Calculated properties

[r²SCAN+rVV10] BaIn2BiSb in R-3m: G-modulus = 21 GPa, Young's modulus of elasticity = 52 GPa